Q: What does mBEEF give for TiMoAl<sub>2</sub>(010) (Imm2, No. 44) (8.4 Å thick) (remark: doubtful: it includes the strain energy of another functional's geometry)?
A: The surface energy per unit area is 1.93 J/m^2.

Task: estimate the EAM (force field) result for TiCoAl<sub>4</sub> (Amm2, No. 38).
Answer: volume per atom 15.8 Å^3/atom

Q: What does WC give for Na<sub>5</sub>HCl<sub>4</sub> (I4/mmm, No. 139)?
A: The minimum optical phonon frequency ω<sub>min</sub> at the Γ point (imaginary modes negative) is 23.76 cm⁻¹.

Q: What does PET-OMat-S+D3(BJ) (machine-learned potential) give for Cs<sub>2</sub>MoOBr<sub>5</sub> (I4mm, No. 107)?
A: The volume per atom is 34.2 Å^3/atom.